Calculated properties

We ran HSE on Zn_Ga-Zn_Ga in ZnGaInO4 in P2/m (Ga and Zn ordered in rows, charge 0, spin 1, about C2h symmetry, nucleus: O with 1 Zn at 1.93 Å and 3 In at 2.17 to 2.20 Å, 2.92 Å from the atom with the most spin, mean of 2 alike) and found that its p-orbital spin population in the atom's PAW sphere is 0.038 electrons.